Computed values

(114) Sn5PoTe4 surface [I4mm, No. 107] | r2SCAN+rVV10 | surface energy: 0.39 J/m2
thallium calcium telluride Tl4CaTe3 [I4/mcm, No. 140], (100)-oriented surface | r2SCAN+rVV10 | surface energy: 0.41 J/m2
LuTi2B4C [R-3m], (01-15) surface | r²SCAN | surface energy: 2.77 J/m2
cesium indium chloride Cs3In5Cl12 [Im-3m, No. 229], (111)-oriented surface | r2SCAN+rVV10 (remark: perhaps lowered by a distortion) | surface energy: 0.10 J/m2
copper aluminum sulfide CuAlS2 [Pna2_1, No. 33], (110)-oriented surface | r²SCAN | surface energy: 0.61 J/m2
niobium ruthenium boride NbRuB [Pmma, No. 51], (311)-oriented surface | r²SCAN | surface energy: 2.79 J/m2
(12-1) gamma-S surface | r2SCAN+rVV10 | surface energy: 0.14 J/m2
MnGeO4 [P2/c], (101) surface | r²SCAN | surface energy: 1.44 J/m2
(221) L12-ordered CoPt3 surface | r²SCAN | surface energy: 1.97 J/m2
LiTaN2 [R-3m], (10-17) surface | r2SCAN+rVV10 | surface energy: 1.30 J/m2
thallium gadolinium titanium oxide TlGdTi2O6 [Pmc2_1, No. 26], (001)-oriented surface | r²SCAN | surface energy: 0.71 J/m2
(0001) 1T-RhTe2 surface | r2SCAN+rVV10 | surface energy: 0.41 J/m2
Cs4Te3S3 [P21/m], (10-1) surface | r2SCAN+rVV10 | surface energy: 0.26 J/m2
Co4Ga2O9 [P-3c1], (0001) surface, no spin | r²SCAN | surface energy: 1.61 J/m2
cesium neodymium copper telluride CsNdCuTe3 [Cmcm, No. 63], (132)-oriented surface | r2SCAN+rVV10 | surface energy: 0.41 J/m2
Fe-Co-Ga compound Fe2CoGa [F-43m, No. 216], (210)-oriented surface | r²SCAN | surface energy: 2.10 J/m2